hybrid DFT (HSE06) predicts that the neutral arsenic self-interstitial in In₄GaAsSb₄ (R3m) (periodic cell with 30 atoms) (remark: doubtful: a missing or small moment may come from starting with too little spin, or none) has a N(E) within ~0.4 eV of EF of 0.097 states/eV per atom.
DFT (PBEsol) predicts that Ru₃Pt₅ (P4/mmm) (remark: without LO-TO splitting) has an ω_max(Γ) of 221 cm-1.
hybrid DFT (HSE06) predicts that a neutral iridium-on-yttrium antisite in Y₂Ir₃Zn (R3̄m) (periodic cell with 24 atoms) has a N(E) within ~0.4 eV of EF of 0.568 states/eV per atom.
DFT (PBEsol) gives the (110) surface of Hf₅MoFe₄ (P4/mmm) (8.8 Å thick) a WF of 4.34 eV.